Task: estimate the ωB97M-V//ωB97X-D3(BJ) result for the gas-phase dissociation Pd(OAc)⁻ (rearranged) → Pd⁻ + OAc (remark: not checked against measurements).
Answer: dissociation energy at 0 K 3.95 eV